Simulation summary

r2SCAN+rVV10 gives BaSnO3(100) [Pm-3m] with a TiC(100) [Fm-3m] overlayer (remark: this method failed a lab check: work of separation) a work of separation of 2.55 J m-2.

r2SCAN+rVV10 gives ZnP2(001) [P43212] with a NaF(100) [Fm-3m] overlayer a work of separation of 0.323 J m-2, a minimum atom–atom distance between film and substrate of 2.04 Å and an interface dipole potential of -1.53 eV.

r2SCAN+rVV10 predicts that BeTe(100) [F-43m] with a LiF(100) [Fm-3m] overlayer has a work of separation of 0.671 J m-2, a minimum atom–atom distance between film and substrate of 1.57 Å and an interface dipole potential of -3.41 eV.

r2SCAN+rVV10 gives Tm2O2S(0001) [P-3m1] with a MgBr2(0001) [P-3m1] overlayer a work of separation of 0.342 J m-2, a minimum atom–atom distance between film and substrate of 3.46 Å and an interface dipole potential of -0.534 eV.

r2SCAN+rVV10 predicts that P-4m2 HgCdTe2(100) [zincblende (110)] on Cmc21 BaMgF4(010) has a work of separation of 0.177 J m-2, a minimum atom–atom distance between film and substrate of 2.61 Å and an interface dipole potential of 0.122 eV.

r2SCAN+rVV10 predicts that Mo(110) bonded to Zr-terminated Zr2SnC(0001) has a work of separation of 4.39 J m-2, a work of adhesion W_ad (at most 2γ_metal) of 4.39 J m-2, an equilibrium contact angle of 72.4 deg and an interlayer distance at the interface of 2.55 Å.

r2SCAN+rVV10 gives ZnS(110) [F-43m] with a TiSe2(0001) [P-3m1] overlayer (remark: this method failed a lab check: work of separation) a work of separation of 0.244 J m-2.

r2SCAN+rVV10 gives P-6m2 NbN(10-11) on P-6m2 TaN(10-11), fit 2 a work of separation of 5.71 J m-2, a minimum atom–atom distance between film and substrate of 2.21 Å and a work function of NbN minus that of TaN of -0.616 eV.